HSE06 hybrid DFT gives the (10-1) surface plane of two-layer pseudowollastonite (calcium metasilicate) (terminated by O over Ca, from the bulk band edges) an electron affinity of 1.99 eV.